Calculated properties

h-BN (space group P63/mmc), C on N's site next to C on N's site, at the measured lattice, charge +1, spin 1/2, about C2v symmetry, nucleus: N with 3 B at 1.44 Å, 2.59 Å from the atom with the most spin
functional: HSE
a_iso(¹⁴N): 4.00 MHz
axial part b of the ¹⁴N hyperfine interaction (A∥ = a_iso + 2b): 5.37 MHz
quadrupolar coupling constant CQ for nitrogen-14: 0.91 MHz
η_EFG: 0.28
atomic spin population (Voronoi partitioning): 0.100 electrons
integrated s spin density inside the atomic PAW sphere: 0.003 electrons

w-AlN, germanium-beryllium pair (Ge_Al–Be_Al), charge +1, spin 1/2, about C1 symmetry, nucleus: N with 4 Al at 1.89 to 1.90 Å, 2.88 Å from the atom with the most spin
functional: PBEsol on HSE06 geometries
a_iso(¹⁴N): 2.50 MHz
axial part b of the ¹⁴N hyperfine interaction (A∥ = a_iso + 2b): 3.00 MHz
quadrupolar coupling constant CQ for nitrogen-14: 0.30 MHz
atomic spin population (Voronoi partitioning): 0.057 electrons

beta-Si3N4 (space group P63/m), C on N's site next to Si on N's site, charge +1, spin 1/2, on the N site with 3 Si at a mean 1.73 Å and the N site with 3 Si at a mean 1.73 Å, about C1 symmetry, nucleus: N with 3 Si at 1.69 to 1.75 Å, 3.04 Å from the atom with the most spin
functional: PBEsol on HSE06 geometries
remark: this charge is never the stable one
a_iso(¹⁴N): 16.1 MHz
axial part b of the ¹⁴N hyperfine interaction (A∥ = a_iso + 2b): 4.65 MHz
quadrupolar coupling constant CQ for nitrogen-14: -1.61 MHz
atomic spin population (Voronoi partitioning): 0.090 electrons

ordered Hf0.5Zr0.5O2 (space group Pc), silicon-nitrogen pair (Si_Hf–N_O), polar orthorhombic phase, Hf and Zr in alternate (001) planes, charge +2, spin 1/2, on the O site with 2 Hf and 2 Zr at a mean 2.19 Å, about C1 symmetry, nucleus: N with 1 O at 1.36 Å, 1 Si at 1.81 Å and 1 Zr at 2.39 Å, part of the defect and with the most spin
functional: HSE
a_iso(¹⁴N): 36.2 MHz
axial part b of the ¹⁴N hyperfine interaction (A∥ = a_iso + 2b): 38.3 MHz
atomic spin population (Voronoi partitioning): 0.693 electrons
integrated s spin density inside the atomic PAW sphere: 0.022 electrons
p-projected spin magnetization within the atom's PAW sphere: 0.484 electrons

wurtzite GaN, iridium incorporated on the gallium sublattice, charge +1, spin 1/2, about Cs symmetry, nucleus: N with 3 Ga at 1.94 to 1.99 Å and 1 Ir at 1.99 Å, 1.99 Å from the atom with the most spin, mean of 2 alike
functional: PBEsol on HSE06 geometries
a_iso(¹⁴N): 13.3 MHz
axial part b of the ¹⁴N hyperfine interaction (A∥ = a_iso + 2b): 6.03 MHz
quadrupolar coupling constant CQ for nitrogen-14: 1.00 MHz
atomic spin population (Voronoi partitioning): 0.122 electrons

sinoite (Si2N2O), oxygen-carbon pair (O_N–C_N), charge +1, spin 1/2, about C1 symmetry, nucleus: N with 3 Si at 1.69 to 1.74 Å, 2.82 Å from the atom with the most spin
functional: DD-PBE0 on HSE06 geometries
a_iso(¹⁴N): 7.53 MHz
axial part b of the ¹⁴N hyperfine interaction (A∥ = a_iso + 2b): 1.67 MHz
quadrupolar coupling constant CQ for nitrogen-14: -2.19 MHz
atomic spin population (Voronoi partitioning): 0.030 electrons

zircon-type ZrSiO4, nitrogen-nitrogen pair (N_O–N_O), charge +1, spin 1/2, about C1 symmetry, nucleus: N with 1 N at 1.36 Å, 1 Si at 1.77 Å and 2 Zr at 2.25 to 2.43 Å, part of the defect, 1.36 Å from the atom with the most spin
functional: PBEsol on HSE06 geometries
remark: a lower, rearranged state exists
a_iso(¹⁴N): 11.3 MHz
axial part b of the ¹⁴N hyperfine interaction (A∥ = a_iso + 2b): 12.9 MHz
quadrupolar coupling constant CQ for nitrogen-14: 3.71 MHz
atomic spin population (Voronoi partitioning): 0.257 electrons

hexagonal La2O3, nitrogen-aluminum pair (N_O–Al_La), charge 0, spin 1/2, on the O site with 6 La at a mean 2.73 Å, about Cs symmetry, nucleus: N with 5 La at 2.43 to 2.75 Å, part of the defect and with the most spin
functional: HSE
remark: this charge is never the stable one
a_iso(¹⁴N): 16.6 MHz
axial part b of the ¹⁴N hyperfine interaction (A∥ = a_iso + 2b): 36.8 MHz
quadrupolar coupling constant CQ for nitrogen-14: 5.75 MHz
η_EFG: 0.02
atomic spin population (Voronoi partitioning): 0.884 electrons
integrated s spin density inside the atomic PAW sphere: 0.017 electrons

cubic Y2O3, nitrogen-germanium pair (N_O–Ge_Y), charge +3, spin 1/2, on the Y site with 6 O at a mean 2.28 Å, about C1 symmetry, nucleus: N with 1 O at 1.35 Å, 1 Ge at 1.90 Å and 1 Y at 3.13 Å, part of the defect and with the most spin
functional: DD-PBE0 on HSE06 geometries
a_iso(¹⁴N): 31.6 MHz
axial part b of the ¹⁴N hyperfine interaction (A∥ = a_iso + 2b): 37.1 MHz
quadrupolar coupling constant CQ for nitrogen-14: -4.34 MHz
atomic spin population (Voronoi partitioning): 0.725 electrons

o-HfO2 (space group Pca21), nitrogen-nitrogen pair (N_O–N_O), charge -1, spin 1/2, on the O site with 3 Hf at a mean 2.10 Å and the O site with 4 Hf at a mean 2.18 Å, about C1 symmetry, nucleus: N with 4 Hf at 2.08 to 2.17 Å, part of the defect, 2.77 Å from the atom with the most spin
functional: HSE
remark: this charge is never the stable one; the electron may be partly the host's own
a_iso(¹⁴N): 8.64 MHz
axial part b of the ¹⁴N hyperfine interaction (A∥ = a_iso + 2b): 3.42 MHz
quadrupolar coupling constant CQ for nitrogen-14: 1.19 MHz
η_EFG: 0.30
atomic spin population (Voronoi partitioning): 0.064 electrons
integrated s spin density inside the atomic PAW sphere: 0.004 electrons